Calculated properties

We ran r²SCAN+rVV10//rev-vdW-DF2 on the CCC(CH2)CO adsorbate on Ru(10-15) (remark: the same calculation in rev-vdW-DF2 missed its lab check) and found that its ΔE_f (vs. CH4(g), H2O(g), H2(g)) is 5.45 eV.
When the CCHCO adsorbate on Mo(110) is calculated with r²SCAN+rVV10//rev-vdW-DF2 (remark: the same calculation in rev-vdW-DF2 missed its lab check), the ΔE_f (vs. CH4(g), H2O(g), H2(g)) is 2.78 eV.